Calculated properties

We ran r²SCAN+D3(BJ)-ATM on a freestanding sheet of CuF12V2 in P-1, no. 2 (1 monolayer) (remark: doubtful: it includes the strain energy of another functional's geometry) and found that its heat of formation is -2.7 eV/atom.
When AgAu2 in Cmcm, no. 63 is calculated with OFR2 (remark: doubtful: it includes the strain energy of another functional's geometry), the heat of formation is -0.1 eV/atom.
When ordered Sc6IrTe0.5Se1.5 in P-6, no. 174 is calculated with BEEF-vdW, the heat of formation is -0.9 eV/atom.
When Rh5Ru4 in I4/mmm, no. 139 is calculated with GGA-PBEsol, the heat of formation is 0.0 eV/atom.
When ordered Hf0.75Ti0.25Te2 in R-3m, no. 166 is calculated with rev-vdW-DF2, the heat of formation is -0.8 eV/atom.
When ordered BiSe0.5S1.5 in Cm, no. 8 is calculated with rev-vdW-DF2, the heat of formation is -0.4 eV/atom.
We ran HSE06 on Ni3Sc2Zn in P6_3/mmc, no. 194 (remark: doubtful: it includes the strain energy of another functional's geometry) and found that its heat of formation is -0.5 eV/atom.
When AlAsB3NP2 in Pm, no. 6 is calculated with r²SCAN, the heat of formation is -0.4 eV/atom.
When ordered In0.5Al0.5Se0.875S0.125 in Pm, no. 6 is calculated with r²SCAN+rVV10, the heat of formation is -0.7 eV/atom.
When Mg3Hg2Se5 in I-4m2 is calculated with PET-OMAD-S (machine-learned potential), the heat of formation is -0.8 eV/atom.
We ran PET-OMat-S (machine-learned potential) on Co2Ga3V in P4/mmm, no. 123 and found that its heat of formation is -0.2 eV/atom.
When Ca6SeTe5 in C2/m, no. 12 is calculated with GGA-PBEsol, the heat of formation is -1.7 eV/atom.
We ran vdW-DF3-opt2 on BaGa3 in P6_3/mmc, no. 194 (remark: doubtful: it includes the strain energy of another functional's geometry) and found that its heat of formation is -0.4 eV/atom.
When Co4NiRh3Ru4 in Fmm2, no. 42 is calculated with GGA-PBEsol, the heat of formation is 0.1 eV/atom.
When Sc3AuIn2 in P4/mmm is calculated with r²SCAN, the heat of formation is -0.7 eV/atom.
We ran optB86b-vdW on ordered Sn0.5Ge0.5SeTe in P1, no. 1 (remark: doubtful: it includes the strain energy of another functional's geometry) and found that its heat of formation is -0.1 eV/atom.